| Formula | Symmetry | Functional | Result |
|---|---|---|---|
| BaV2CoO8 | P-3 | HSE06 | computed energy gap 2.26 eV |
| Hf3 N2 Sc1 | P$\bar{3}$m1, #164 | MS0 | near-Fermi-level density of states (DOS, window half-width ≈ 0.4 eV) 0.671 states/eV per atom |